Simulation summary

LuHO (Pnma), temperature: 300, grain: 20, mass of: O, mass: 8.0; Boltzmann equation in r2SCAN, with O's mass set to 8; direction-averaged κL (20 nm grains, 300 K, r²SCAN phonon BTE, one element's mass changed): 4.50 W/m·K
VO(AsO4) (P4/n), temperature: 300; Boltzmann equation in the hybrid HSE06+D3; direction-averaged lattice thermal conductivity κ_lat at 300 K from the HSE06 phonon BTE: 8.89 W/m·K; lattice thermal conductivity along the least conductive direction at 300 K (BTE, HSE06): 3.41 W/m·K; max-to-min anisotropy ratio of the phonon thermal conductivity at 300 K from HSE06 BTE calculations: 3.42; phonon ⟨Γ/ω⟩ at 300 K (HSE06, BTE): 1.64 %; fractional contribution of the wave-like channel to κph at T = 300 K (BTE, HSE06 force constants): 3.95 %
Sr2CaNb4O8Te (P21/m), temperature: 300; Boltzmann equation in r2SCAN; isotropic average of the lattice thermal conductivity tensor at 300 K (Boltzmann transport, r2SCAN meta-GGA): 7.48 W/m·K; smallest principal value of the lattice thermal conductivity tensor at 300 K calculated with the r²SCAN functional: 1.82 W/m·K; lattice thermal conductivity anisotropy κ_max/κ_min at 300 K (r2SCAN): 5.7; mean relative phonon linewidth at 300 K (r2SCAN): 0.9 %; off-diagonal fraction κOD/κL at 300 K (BTE, r2SCAN): 5.19 %
Ca2HfO4 (Pbam), temperature: 300; Boltzmann equation in PET-MAD, on a structure that the potential relaxed and DFT didn't; mean phonon thermal conductivity κph at 300 K from the Peierls-Boltzmann equation with a learned interatomic potential: 7.81 W/m·K; BTE-calculated κ_latt in the direction of easiest heat flow at 300 K (ML interatomic potential): 12.76 W/m·K; lowest principal lattice thermal conductivity (LTC) at 300 K from a phonon BTE calculation with a machine learning potential (MLP): 4.65 W/m·K; κL anisotropy (max/min) at 300 K from the phonon BTE with an ML potential: 2.75; κL,avg (300 K, isotopically pure, BTE, MLIP): 7.86 W/m·K; mean relative phonon linewidth at 300 K (BTE, machine-learning potential): 2.14 %
ScSnSbO6 (Cmmm), temperature: 300; r2SCAN meta-GGA; LTC in the direction of easiest heat flow at 300 K from the phonon Boltzmann equation at the r2SCAN level: 42.57 W/m·K; average lattice thermal conductivity κL at 300 K without isotope scattering (Boltzmann transport equation, r2SCAN): 26.92 W/m·K; four-phonon scattering fraction for heat-carrying modes at 300 K from the Boltzmann transport equation with r2SCAN: 4.0 %; phonon mean free path at 50% cumulative lattice thermal conductivity at 300 K (BTE, r2SCAN): 56.1 nm; κph,a (300 K, r2SCAN BTE): 21.95 W/m·K; b-axis κl at T = 300 K obtained by solving the BTE with the r²SCAN functional: 14.61 W/m·K
NaLuF4 (P3), temperature: 300; r2SCAN meta-GGA; lattice thermal conductivity κL in the c direction at 300 K from the phonon BTE with the r2SCAN functional: 2.65 W/m·K
PdSi4O9N2 (P-1); r2SCAN+rVV10; ρ_calc: 2.93 g/cm^3; formation energy with respect to competing phases: 125 meV/atom; cohesion energy: 5.93 eV/atom
Y5Ir2Pb (I4/mcm); r2SCAN meta-GGA; formation energy per atom: -0.78 eV/atom
alpha-KLuW2O8, (110) slab; r2SCAN meta-GGA; surface energy γ: 0.68 J/m2
Mg2OsTcO6 (R3); r2SCAN meta-GGA; volume: 10.5 Å^3/atom
LiTaO2 (R3m), temperature: 300, grain: 20; HSE06 hybrid DFT; phonon thermal conductivity along c at 300 K from Boltzmann transport calculations with the HSE06 hybrid functional: 5.87 W/m·K
RuIr2ZnGa2Ge2 (Pnna); HSE06 hybrid DFT (remark: k-mesh untested); lattice contribution to the a-axis thermal conductivity at 300 K (HSE06 + BTE): 2.18 W/m·K; BTE-calculated LTC along the b axis at 300 K using HSE06: 2.32 W/m·K; phonon thermal conductivity along c at 300 K from Boltzmann transport calculations with the HSE06 hybrid functional: 1.69 W/m·K; orientation-averaged phonon thermal conductivity at 300 K excluding phonon-isotope scattering (BTE with the HSE06 hybrid functional): 2.08 W/m·K; largest eigenvalue of the κl tensor at 300 K (HSE06 + BTE): 2.32 W/m·K
Ca3Sc4O8 (C2/m); r2SCAN meta-GGA; rigidity modulus: 87 GPa; modulus of elasticity: 219 GPa
ZnBeSi2N4 (I-4); DD-r2SCANH with spin-orbit coupling; computed bandgap energy: 5.64 eV
Y3Zr9Pt9Au3Sb16 (R3m); r2SCAN with independent particles and HSE06's gap; spread of the absorption onset energy E_onset between polarisations: 0.01 eV; ε∞ (IPA): 25.03; maximum theoretical power conversion efficiency (PCE) of a solar absorber layer 30 nm thick: 1.8 %; absorption coefficient at 589 nm: 51.78 per μm
Rb3CuO2F2 (Immm), (103) slab; r2SCAN meta-GGA; surface energy γ: 0.30 J/m2